formula & symmetry & case & functional & remark & result \\
\hline
Sr4TiO6 & R-3c & - & r²SCAN & - & surface energy weighted by Wulff facet area fractions 1.01 J/m²; percentage of total facet area from the dominant form in the equilibrium morphology 42 %; flatness of the Wulff construction 1; elongation of the equilibrium crystal habit 1.37; equilibrium morphology sphericity 0.94; formation energy of a 5 nm nanoparticle -3.031 eV/atom \\
Li9Ba2Cu19 & P-3m1 & - & r2SCAN+rVV10 & with most of the surface rearranged & surface energy weighted by Wulff facet area fractions 0.52 J/m²; percentage of total facet area from the dominant form in the equilibrium morphology 67 %; flatness of the Wulff construction 4.17; elongation of the equilibrium crystal habit 1; equilibrium morphology sphericity 0.67; formation energy of a 5 nm nanoparticle 0.119 eV/atom \\
CsTa5W10SnSb2 & C2/m & - & r2SCAN+rVV10 & - & surface energy weighted by Wulff facet area fractions 0.53 J/m²; percentage of total facet area from the dominant form in the equilibrium morphology 86 %; flatness of the Wulff construction 10.43; elongation of the equilibrium crystal habit 1.12; equilibrium morphology sphericity 0.41 \\
ScHf5O11(OH) & P21/c & - & r²SCAN & - & surface energy weighted by Wulff facet area fractions 0.94 J/m²; percentage of total facet area from the dominant form in the equilibrium morphology 58 %; flatness of the Wulff construction 2.85; elongation of the equilibrium crystal habit 1.1; equilibrium morphology sphericity 0.75; formation energy of a 5 nm nanoparticle -3.477 eV/atom \\
Hf2TlB3 & P-6m2 & - & r²SCAN & - & surface energy weighted by Wulff facet area fractions 0.89 J/m²; percentage of total facet area from the dominant form in the equilibrium morphology 73 %; flatness of the Wulff construction 5.07; elongation of the equilibrium crystal habit 1; equilibrium morphology sphericity 0.61; formation energy of a 5 nm nanoparticle -0.618 eV/atom \\
SrCr3O4 & Pm-3n & - & r²SCAN & - & surface energy weighted by Wulff facet area fractions 1.26 J/m²; percentage of total facet area from the dominant form in the equilibrium morphology 73 %; flatness of the Wulff construction 1; elongation of the equilibrium crystal habit 1; equilibrium morphology sphericity 0.96; formation energy of a 5 nm nanoparticle -2.077 eV/atom \\
WMn4Ni8Hg8 & P4/m & - & r²SCAN & - & surface energy weighted by Wulff facet area fractions 0.64 J/m²; percentage of total facet area from the dominant form in the equilibrium morphology 75 %; flatness of the Wulff construction 1; elongation of the equilibrium crystal habit 1.9; formation energy of a 5 nm nanoparticle 0.237 eV/atom \\
ScGeSe & P4/nmm & - & r²SCAN & - & surface energy weighted by Wulff facet area fractions 0.50 J/m²; percentage of total facet area from the dominant form in the equilibrium morphology 53 %; flatness of the Wulff construction 1.88; elongation of the equilibrium crystal habit 1; equilibrium morphology sphericity 0.87; formation energy of a 5 nm nanoparticle -1.086 eV/atom \\
RbSrAuTe & P4/mmm & face: (0 0 1) & r²SCAN & - & surface energy weighted by Wulff facet area fractions 0.20 J/m²; percentage of total facet area from the dominant form in the equilibrium morphology 57 %; flatness of the Wulff construction 1.52; elongation of the equilibrium crystal habit 1; formation energy of a 5 nm nanoparticle -0.994 eV/atom; {001} Wulff area fraction 43 % \\
RbPt2IrSe6 & P63/mcm & - & r2SCAN+rVV10 & - & surface energy weighted by Wulff facet area fractions 0.46 J/m²; percentage of total facet area from the dominant form in the equilibrium morphology 55 %; flatness of the Wulff construction 2.82; elongation of the equilibrium crystal habit 1; equilibrium morphology sphericity 0.77; formation energy of a 5 nm nanoparticle -0.463 eV/atom \\
Nb7SeS & C2/m & - & r²SCAN & - & surface energy weighted by Wulff facet area fractions 1.25 J/m²; percentage of total facet area from the dominant form in the equilibrium morphology 49 %; flatness of the Wulff construction 2.01; elongation of the equilibrium crystal habit 1.24; equilibrium morphology sphericity 0.82; formation energy of a 5 nm nanoparticle -0.252 eV/atom \\
TiMo6S14Cl12 & R-3m & - & r2SCAN+D4 & - & surface energy weighted by Wulff facet area fractions 0.19 J/m²; percentage of total facet area from the dominant form in the equilibrium morphology 50 %; flatness of the Wulff construction 1.83; elongation of the equilibrium crystal habit 1; formation energy of a 5 nm nanoparticle -0.972 eV/atom \\
Sc27GeN25 & P4mm & - & r²SCAN & - & surface energy weighted by Wulff facet area fractions 1.06 J/m²; percentage of total facet area from the dominant form in the equilibrium morphology 52 %; flatness of the Wulff construction 1.8; elongation of the equilibrium crystal habit 1; equilibrium morphology sphericity 0.77; formation energy of a 5 nm nanoparticle -1.946 eV/atom \\
Cs2Ba2HfNb2O10 & I4/mmm & - & r²SCAN & - & surface energy weighted by Wulff facet area fractions 0.21 J/m²; percentage of total facet area from the dominant form in the equilibrium morphology 83 %; flatness of the Wulff construction 9.02; elongation of the equilibrium crystal habit 1; equilibrium morphology sphericity 0.46 \\
BiAs3O6 & P212121 & - & r²SCAN & - & surface energy weighted by Wulff facet area fractions 0.16 J/m²; percentage of total facet area from the dominant form in the equilibrium morphology 70 %; flatness of the Wulff construction 1.77; elongation of the equilibrium crystal habit 2.42; formation energy of a 5 nm nanoparticle -1.230 eV/atom \\
Li4CaW3O12 & P2/c & - & r²SCAN & - & surface energy weighted by Wulff facet area fractions 0.47 J/m²; percentage of total facet area from the dominant form in the equilibrium morphology 58 %; flatness of the Wulff construction 1.83; elongation of the equilibrium crystal habit 1.06; equilibrium morphology sphericity 0.83; formation energy of a 5 nm nanoparticle -2.484 eV/atom \\